Compound; Symmetry; Case; Method; Remark; Result
CsB2C6; Amm2; +1.6% uniaxial strain along [010]; DFT (PBE); doubtful; energy relative to the unstrained cell 2.566 meV/atom
BNT; C2/m, #12; biaxial ε_∥ = +1%, (100) plane; CHGNet 0.3.0 (machine-learned potential); -; "energy relative to the unstrained cell 1.135 meV/atom; mean in-plane stress, positive in tension 1.084 GPa"
Pt5Pd3Si8; Pm; -1% uniaxial strain along [001]; PET-OMAD-S (machine-learned potential); -; "energy relative to the unstrained cell 0.798 meV/atom; uniaxial stress, positive in tension -1.709 GPa"
monoclinic lanthanum orthoniobate; -; biaxial ε_∥ = +1.5%, (001) plane; optB88-vdW; -; "energy relative to the unstrained cell 1.367 meV/atom; mean in-plane stress, positive in tension 0.895 GPa"